Computed values

| Compound | Symmetry | System | Method | Remark | Result |
|---|---|---|---|---|---|
| B6N3SbP2 | P31m | - | GFN1-xTB (tight binding) | - | electronic density of states near the Fermi level (within about 0.4 eV) 0.199 states/eV per atom; frequency of the highest optical mode at Γ in the computed cell 1042 1/cm |
| Hf4ZrNbN6 | No. 156 | neutral Nb_{Hf} center (site 3 of 4), 36-atom simulation cell | DFT (r2SCAN) | - | electronic density of states near the Fermi level (within about 0.4 eV) 0.278 states/eV per atom |
| InGaSe2 | No. 186 | - | PET-OMAD-S+D3(BJ) (machine-learned potential) | without LO-TO splitting | highest-frequency Γ mode without LO–TO splitting 270 1/cm |
| Mg4ZnO5(100) surface | No. 12 | 8.6 Å thick film | SCAN | - | calculated band gap E_g 0.4 eV |
| ZnCd5Te6 | P31m | neutral Te vacancy (site 1 of 3), 36-atom cell | DFT (PBEsol) | - | avg. 1NN radial relaxation around the defect (+ outward, − inward) -0.319 Å; largest host-atom relaxation distance 1.203 Å |
| Li2NbBiO6 | R-3 | (11-20) surface, 7.8 Å film | HSE06@PBE | - | VBM depth below vacuum 8.4 eV |
| Al10Sb5PAs4 | No. 1 | - | HSE06@PBE | - | calculated band gap E_g 1.6 eV |
| yttrium niobate (YNbO4) | No. 13 | Pb_{Y} center, 1 of 4 replaced | PET-MAD-S 1.6+D3(BJ) (machine-learned potential) | - | substitution energy E_sub 8.5 eV |